Simulation summary

Sn2MoNb4Si (I4/mcm) was studied in r²SCAN, where its interband ε2 (3 eV) equals 14 and its interband ε2 (5 eV) equals 9.4.
Within r²SCAN+rVV10, LaScSb (P4/nmm) is found to have an interband ε2 (0.5 eV) of 33, an interband ε2 (0.75 eV) of 24, an interband ε2 (1 eV) of 18, an interband ε2 (1.25 eV) of 14, an interband ε2 (1.5 eV) of 13 and an interband ε2 (2 eV) of 11.
Within r²SCAN, Al2Ru2Mg (P4/mbm) is found to have an interband ε2 (3 eV) of 6.9 and an interband ε2 (5 eV) of 8.4.
Within r²SCAN, CaLa2Pd4Sb3 (P-4m2) is found to have an interband ε2 (0.5 eV) of 31, an interband ε2 (0.75 eV) of 24, an interband ε2 (1 eV) of 19, an interband ε2 (1.25 eV) of 17, an interband ε2 (1.5 eV) of 22 and an interband ε2 (2 eV) of 17.
Within r²SCAN, Zr2Cu2GeSiP2 (P-4m2) is found to have an interband ε2 (0.5 eV) of 41, an interband ε2 (0.75 eV) of 35, an interband ε2 (1 eV) of 28, an interband ε2 (1.25 eV) of 21, an interband ε2 (1.5 eV) of 20 and an interband ε2 (2 eV) of 20.
ZnAu3Cu4 (Immm) was studied in r²SCAN, where its interband ε2 (0.5 eV) equals 86, its interband ε2 (0.75 eV) equals 42, its interband ε2 (1 eV) equals 38, its interband ε2 (1.25 eV) equals 14, its interband ε2 (1.5 eV) equals 7.0 and its interband ε2 (2 eV) equals 6.6.
Pt8Sn (I4/mmm) was studied in r²SCAN, where its interband ε2 (3 eV) equals 13 and its interband ε2 (5 eV) equals 6.0.
Within r²SCAN, TaTi2Mg (P4/mmm) is found to have an interband ε2 (0.5 eV) of 70, an interband ε2 (0.75 eV) of 46, an interband ε2 (1 eV) of 27, an interband ε2 (1.25 eV) of 28, an interband ε2 (1.5 eV) of 26 and an interband ε2 (2 eV) of 21.
Within r²SCAN, HfNiGa4 (Cmcm) is found to have an interband ε2 (3 eV) of 23 and an interband ε2 (5 eV) of 11.
Within r²SCAN, Pd3Zr (Pm-3m) is found to have an interband ε2 (0.5 eV) of 7.0, an interband ε2 (0.75 eV) of 8.8, an interband ε2 (1 eV) of 14, an interband ε2 (1.25 eV) of 16, an interband ε2 (1.5 eV) of 21 and an interband ε2 (2 eV) of 39.
Within r²SCAN, TaCo3Ga2 (P-3m1) is found to have an interband ε2 (0.5 eV) of 20, an interband ε2 (0.75 eV) of 19, an interband ε2 (1 eV) of 22, an interband ε2 (1.25 eV) of 23, an interband ε2 (1.5 eV) of 25 and an interband ε2 (2 eV) of 21.
Within r²SCAN, Ga4La3Ge4 (Immm) is found to have an interband ε2 (0.5 eV) of 100, an interband ε2 (0.75 eV) of 58, an interband ε2 (1 eV) of 42, an interband ε2 (1.25 eV) of 33, an interband ε2 (1.5 eV) of 28 and an interband ε2 (2 eV) of 19.